Simulation summary

compound & symmetry & case & functional & remark & substitutional energy [eV] \\
\hline
In$_7$P$_2$As$_2$Sb$_3$ & Cm & Ge dopant on an As site (site 2 of 2), 1/6 substitution & r²SCAN+SOC & doubtful: it includes the strain energy of another functional's geometry & 1.26 \\
YbNi$_4$B & P6/mmm & Pd dopant on a Ni site (6-fold site), 1/24 substitution & MACE-MPA-0 (machine-learned potential) & - & -0.30 \\
stannite Cu2CdSiTe4 & I-42m & W substituting for Cd, 1 in 4 & r²SCAN+rVV10 & doubtful: it includes the strain energy of another functional's geometry & 4.09 \\
T′-La$_2$CuO$_4$ & - & Mg dopant on a Cu site, 1/5 substitution & r2SCAN & - & -3.42 \\
Ca$_5$Pb$_3$ & P6$_3$/mcm & Ag dopant on a Pb site, 1/12 substitution & BEEF-vdW & doubtful: it includes the strain energy of another functional's geometry & 0.43 \\
Ir3RhAl4 & I4/mmm & Pb substituting for Al, 1 in 16 & r2SCAN & - & 4.76 \\
MoCo$_3$Si$_4$ & R3 & Ga dopant on a Si site (next to 6 Co, 1 Mo and 6 Si), 1/16 substitution & r²SCAN-L & doubtful: it includes the strain energy of another functional's geometry & 0.41 \\
YCuOSe & P4/nmm & Li dopant on a Cu site, 1/8 substitution & optB86b-vdW & doubtful: it includes the strain energy of another functional's geometry & -1.84 \\
LaCr$_6$S$_8$ & R$\bar{3}$ & Cl dopant on a S site (3-fold site), 1/16 substitution & HSE06 & - & -0.55 \\
MgCd$_6$Se$_3$Te$_4$ & R3m & In dopant on a Cd site (site 5 of 6), 1/18 substitution & r2SCAN & - & 0.82 \\
SrBiNO$_5$ & P1 & Sb dopant on a Bi site, 1/4 substitution & vdW-DF-cx & doubtful: it includes the strain energy of another functional's geometry & -0.42 \\
VW$_3$Cr$_4$ & P4/mmm & Fe dopant on a vanadium site, 1/4 substitution & r2SCAN & doubtful: the cells may be in different spin or electronic states, so their differences needn't come from the stated change & 0.92 \\
Mg$_2$SnZnO$_4$ & Pmm2 & Al dopant on a Zn site, 1/4 substitution & mBEEF & doubtful: it includes the strain energy of another functional's geometry & -1.96 \\
Sc$_6$IrTe$_2$ & P31m & Pb dopant on an Ir site, 1/6 substitution & GAM & doubtful: it includes the strain energy of another functional's geometry & 1.42 \\
B2 PdAl & - & Na dopant on a Pd site, 1/16 substitution & r²SCAN+SOC & - & 2.79 \\
Y2IrRh3Ge4 & C222 & In substituting for Ge (next to 1 Ge and 4 Rh), 1 in 12 & TM & doubtful: it includes the strain energy of another functional's geometry & 1.49 \\